Computed values

r²SCAN+rVV10 with PBEsol's Born charges and ε∞ predicts that (Al, F) co-doped rutile TiO2 with 1 Al replacing Ti and 1 F replacing O in 8 formula units (lowest arrangement found, (110) film clamped to the lattice of SnO2, space group P1, the ideal rutile cell's axes a ≤ b, single domain at 0 K and fixed strain) (remark: this method missed its lab check; the cell is polar, so this may be a frozen ferroelectric's response; undoped rutile TiO2 comes out much too soft) has a lowest eigenvalue of ε(0) of 36.3, a median eigenvalue of the static permittivity tensor ε_s of 40.5 and a largest principal static dielectric constant of 84.3.

DFT-LDA predicts that SrTiO3 (perovskite, 8 f.u. cell, 1 Y in place of Sr, 1 Al in place of Ti) (one quasi-random cell, stress-free, space group P1, pseudocubic axes a ≤ b ≤ c, single domain at 0 K and fixed strain) (remark: the same calculation in r2SCAN+rVV10 missed its lab check; the cell is polar, so this may be a frozen ferroelectric's response; omits the quantum motion that keeps real SrTiO3 non-polar) has a lowest eigenvalue of ε(0) of 86.4, a median eigenvalue of the static permittivity tensor ε_s of 102 and a largest principal static dielectric constant of 149.